Within DFT (LDA), YAlB<sub>2</sub>N<sub>4</sub> (P3m1) is found to have an electron effective mass of 0.46 m_e. Pb2ZrSnO6 (Pmm2) (+3.6% biaxial strain in the (010) plane, other dimensions held) was studied in DFT-PBEsol, where its electron effective mass equals 0.52 m_e.